BaClLuO2 (space group P4mm), keeping the BaLaO2Cl lattice; HSE06+BSE; refractive index at 589 nm with excitons 1.939
Ba2O6SnZr (space group Fm-3m); HSE06+BSE; refractive index at 589 nm with excitons 2.156
AlBN2 (space group P-4m2), biaxially strained by +1.5% in the (110) plane; HSE06+BSE; refractive index at 589 nm with excitons 2.265
B2Ba2CdO6 (space group C2/m); G0W0+BSE; refractive index at 589 nm with excitons 1.871
ZnGa2SiN4 (space group I-42m), on the lattice of ZnGa2GeN4; G0W0+BSE; refractive index at 589 nm with excitons 2.285
Be4SSe3 (space group I4mm); HSE06+BSE; refractive index at 589 nm with excitons 2.482
KLiO (space group Cmce), applied [100]–[010] shear of +2.25%; G0W0+BSE; refractive index at 589 nm with excitons 1.834
Ruddlesden-Popper Ba2SnO4 (space group I4/mmm), -0.8% biaxial strain in the (001) plane; HSE06+BSE; refractive index at 589 nm with excitons 2.134
ilmenite-type magnesium metagermanate, uniaxial [0001] strain of -3%, laterally clamped; HSE06+BSE; refractive index at 589 nm with excitons 1.901 [measured: unstrained MgGeO3 (phase not stated): refractive index = 1.755 (at 589 nm, middle principal value)]
GeK2O4Zn (space group I-4); HSE06+BSE; refractive index at 589 nm with excitons 1.833
FHOZn (space group Cm); HSE06+BSE; refractive index at 589 nm with excitons 1.674
Mg3O4Zn (space group Pmmm), at 16 gigapascals; HSE06+BSE; refractive index at 589 nm with excitons 1.869
thortveitite-type indium pyrosilicate, uniaxially strained by -1% along [001]; HSE06+BSE; refractive index at 589 nm with excitons 1.885
BaO8P2Si (space group C2/m), uniaxially strained by -3% along [010]; HSE06+BSE; refractive index at 589 nm with excitons 1.726
Al3GaN4 (space group P-43m); HSE06+BSE; refractive index at 589 nm with excitons 2.271
BeTe (space group F-43m), +2.25% shear strain between [110] and [001]; HSE06+BSE; refractive index at 589 nm with excitons 3.000 [measured: unstrained BeTe (F-43m): refractive index = 2.65 (at 589 nm)]
LiNbO3-type ZnSnO3 (space group R3c); HSE06+BSE; refractive index at 589 nm with excitons 2.099
GaAlN2 (space group R3m); G0W0+BSE; refractive index at 589 nm with excitons 2.280
GeSi3O8 (space group Pmmm); HSE06+BSE; refractive index at 589 nm with excitons 1.865
GeLi2PbS4 (space group I-42m), uniaxially strained by +2.4% along [001]; HSE06+BSE; refractive index at 589 nm with excitons 3.149
GeO4Si (space group Cmmm); HSE06+BSE; refractive index at 589 nm with excitons 1.881
CaF8Sr3 (space group Pm-3m); G0W0+BSE; refractive index at 589 nm with excitons 1.514
AlB2N3 (space group Imm2), at 8 gigapascals; HSE06+BSE; refractive index at 589 nm with excitons 2.216
β-YDS (space group C2/m), biaxially strained by +1% in the (001) plane; HSE06+BSE; refractive index at 589 nm with excitons 1.850 [measured: unstrained Y2Si2O7 (phase not stated): refractive index = 1.738 (at 589 nm, middle principal value)]
GeHf2O8Sn (space group I-4m2); G0W0+BSE; refractive index at 589 nm with excitons 2.010
AgAlS4Sn (space group I-4), biaxially strained by +1.6% in the (001) plane; HSE06+BSE; refractive index at 589 nm with excitons 2.686
Sc2InAlN4 (space group R3m), +2.25% biaxial strain in the (0001) plane; HSE06+BSE; refractive index at 589 nm with excitons 3.017
Be2MgS4Zn (space group P-42m); G0W0+BSE; refractive index at 589 nm with excitons 2.339
LuO8TaTi2 (space group I-4m2); HSE06+BSE; refractive index at 589 nm with excitons 2.311
Br4K2RbTl (space group P2/m); HSE06+BSE; refractive index at 589 nm with excitons 2.012
magnesium germanium nitride (space group I-42d); HSE06+BSE; refractive index at 589 nm with excitons 2.314
Br4KNaTl2 (space group P2/m); HSE06+BSE; refractive index at 589 nm with excitons 2.233